Simulation summary

crystal & space group & method & result \\
\hline
Y1 Zn2 & Fd$\bar{3}$m & HISS+SOC & DOS within ~0.2 eV of E$_{F}$ 0.386 states/eV per atom \\
barium platinate & C2/m, #12 & DD-PBE0 & theoretical E$_{g}$ 3.89 eV \\